oxygen interstitial (O_i) in the vicinity of the bixbyite In2O3(001)–amorphous Al2O3 interface, 7.5 Å into the bixbyite In2O3 from interface 1, bonded to 1 In + 2 O at charge +2, bonded to 4 In at charge -2 by DFT (r2SCAN) (remark: one site in one model; one charge is only metastable; the defect moves or rebonds away from this site; its depth differs with its charge; the same calculation in HSE06 missed its lab check) => ε(0/-1) − E_VBM of bixbyite In2O3 1.81 eV